r2SCAN gives Ta2VRu3 (Cmmm) an average volume per atom of 15 Å3/atom.
HSE06 gives RbCoRhS3 (#11) a computed E_g^dir of 2.25 eV.
r²SCAN shifted to the HSE06 gap predicts that CdTcO4I (#12) has a refractive index along the b axis at 589 nm of 2.17, a principal refractive index at 589 nm (axis inclined 3° to c) of 2.19 and a RI at 589 nm (almost normal to the bc plane) of 2.26.
r²SCAN+U predicts that MnAsO4 (#65) has a distance between the nearest arsenic and oxygen atoms of 1.84 Å and a distance between the nearest manganese and oxygen atoms of 1.89 Å.
r²SCAN+U gives Ba2MnSbO6 (I4/mmm) an average atomic basin volume of barium from Bader analysis of 21.0 Å3, an average atomic basin volume of manganese from Bader analysis of 8.1 Å3, an average atomic basin volume of antimony from Bader analysis of 8.8 Å3 and an average atomic basin volume of oxygen from Bader analysis of 12.6 Å3.
r2SCAN predicts that β-MgAgSb (#129) has a formation energy from the elements of -0.2 eV/atom.
r²SCAN+U gives FeRhNbO6 (#102) a distance between the nearest niobium and oxygen atoms of 1.96 Å, a distance between the nearest rhodium and oxygen atoms of 1.96 Å and a distance between the nearest iron and oxygen atoms of 1.98 Å.
r2SCAN gives LaMg3Pd (P21/m) a 5d-projected electron count per La site in the occupied bands of 2.7, an occupied La 5d band centre relative to E_F of -1.89 eV, a 4f-projected electron count per La site in the occupied bands of 0.2, an occupied La 4f band centre relative to E_F of -1.67 eV, a 4d-projected electron count per Pd site in the occupied bands of 9.4 and an occupied Pd 4d band centre relative to E_F of -3.39 eV.
r2SCAN gives CaAg6Au6 (#71) a resistivity × MFP, worst axis of 15.4 ×10⁻¹⁶ Ω m².
r2SCAN predicts that V3SnN (#63) has a 2p-projected electron count per N site in the occupied bands of 4.1 and an occupied N 2p band centre relative to E_F of -6.27 eV.
r²SCAN+rVV10 predicts that Ba2CuSb3 (#69) has a main component V_zz of the EFG tensor at Cu of -2.85 ×10²¹ V/m², a copper electric field gradient (EFG) asymmetry parameter of 0.57, a magnitude of the Cu quadrupole coupling constant of 15.2 MHz and a highest ν_NQR(Cu) of 7.98 MHz.
r²SCAN+U predicts that Ag5CuF8 (I-4) has an average partial charge on silver by Bader partitioning of 0.87 e, an average partial charge on copper by Bader partitioning of 1.40 e and an average partial charge on fluorine by Bader partitioning of -0.72 e.